First-principles data

cubic MoVNb2 (space group Fm-3m), (110)-oriented surface, 8.9 Å thick by DFT-HSE06 → density of states within about 0.2 eV of the Fermi energy 0.815 states/eV per atom
tetragonal NiRhLaP2 (space group P4/nmm), (100)-oriented surface, 10.2 Å thick by HISS → density of states within about 0.2 eV of the Fermi energy 0.249 states/eV per atom
rhombohedral Pd3Fe (space group R-3m), (11-20)-oriented surface, 8.2 Å thick by r2SCAN+rVV10 → density of states within about 0.2 eV of the Fermi energy 0.750 states/eV per atom, spin polarisation in the vicinity of the Fermi level -52.09 %, largest atomic spin magnetic moment 3.418 μ_B
AgBaSi, thin film exposing the (11-20) face, ~11 Å thick, indexed on the ordered crystal's axes, outermost Ag replaced by Zn by DFT-PBEsol → density of states within about 0.2 eV of the Fermi energy 0.576 states/eV per atom
monoclinic CuAl2 (space group P21/m), (010)-oriented surface, 5.6 Å thick by DFT-HSE06 → density of states within about 0.2 eV of the Fermi energy 0.305 states/eV per atom
Sc2ZrCoCu2Al3 (space group Amm2), (010) surface, 11.3 Å film by HISS → density of states within about 0.2 eV of the Fermi energy 0.452 states/eV per atom
monoclinic AlInS2 (space group C2/m) by DFT (LDA) → density of states within about 0.2 eV of the Fermi energy 0.057 states/eV per atom
rhombohedral InTeS2 (space group R-3m), (10-10)-oriented surface, 10.9 Å thick by DFT-r2SCAN → density of states within about 0.2 eV of the Fermi energy 0.158 states/eV per atom
Pd8Au (space group I4/mmm) by HSEsol → density of states within about 0.2 eV of the Fermi energy 1.223 states/eV per atom
InPtY2, thin film exposing the (110) face, ~10 Å thick, indexed on the ordered crystal's axes, outermost In replaced by Cd by rev-vdW-DF2 → density of states within about 0.2 eV of the Fermi energy 0.790 states/eV per atom
orthorhombic NiPd6Co2 (space group Fmmm), (001)-oriented surface, 11.4 Å thick by DFT-HSE06 → density of states within about 0.2 eV of the Fermi energy 0.295 states/eV per atom, spin polarisation in the vicinity of the Fermi level -23.46 %
Mg3Ir2Ag (space group P4/mmm), (110) surface, 6.7 Å film by r2SCAN+rVV10 → density of states within about 0.2 eV of the Fermi energy 0.680 states/eV per atom
HfZr4C5 (space group I4/mmm) by DFT-HSE06 → density of states within about 0.2 eV of the Fermi energy 0.094 states/eV per atom
TiTa2Nb2 (space group C2/m), (100) surface, 20.0 Å film by DFT-HSE06 → density of states within about 0.2 eV of the Fermi energy 1.086 states/eV per atom
cubic manganese aluminum (MnAl) (space group Pm-3m), (110)-oriented surface, 10.3 Å thick by DFT-HSE06 → density of states within about 0.2 eV of the Fermi energy 0.288 states/eV per atom, spin polarisation in the vicinity of the Fermi level -34.14 %, largest atomic spin magnetic moment 4.161 μ_B
Ta3W2Mo, (100) film, about 8 Å thick (on the ordered crystal's own axes) by DFT-PBEsol → density of states within about 0.2 eV of the Fermi energy 0.924 states/eV per atom
cubic IrMoZrHf (space group F-43m), (110)-oriented surface, 4.6 Å thick by HSEsol+SOC → density of states within about 0.2 eV of the Fermi energy 0.718 states/eV per atom
orthorhombic CoTa (space group Cmcm), (010)-oriented surface, 12.4 Å thick by SOGGA → density of states within about 0.2 eV of the Fermi energy 1.157 states/eV per atom
Mg4SnSb (space group P4/mmm) by DFT-HSE06 → density of states within about 0.2 eV of the Fermi energy 0.389 states/eV per atom
tetragonal MoW (space group P4/nmm) by DFT (LDA) → density of states within about 0.2 eV of the Fermi energy 0.559 states/eV per atom
Sc3AuIn2 (space group P4/mmm), (110) surface, 9.4 Å film by vdW-DF3-opt1 (remark: doubtful) → density of states within about 0.2 eV of the Fermi energy 0.984 states/eV per atom
trigonal PtPdSb2 (space group P-3m1), (10-10)-oriented surface, 10.7 Å thick by DFT (LDA) (remark: doubtful) → density of states within about 0.2 eV of the Fermi energy 0.526 states/eV per atom
cubic InPtMg (space group F-43m), (110)-oriented surface, 6.7 Å thick by DFT-PBEsol (remark: doubtful) → density of states within about 0.2 eV of the Fermi energy 0.472 states/eV per atom
Co3Si (space group Pmmn), (100) surface, 4.0 Å film by DFT-r2SCAN → density of states within about 0.2 eV of the Fermi energy 0.823 states/eV per atom, spin polarisation in the vicinity of the Fermi level -38.69 %, largest atomic spin magnetic moment 1.911 μ_B